Calculated properties

With DFT-r2SCAN, we obtain for Al on Si's site in Si2N2O (Cmc21) (net spin 1 μB at charge 0 and 0 μB at charge -1) (remark: from an extrapolated curve; such values missed their lab check) an energy released on relaxing charge state 0 from the equilibrium geometry of charge state -1 to its own of 0.34 eV and a Huang–Rhys factor for lattice relaxation after the charge-state change -1 → 0, evaluated in charge state 0 of 4.3.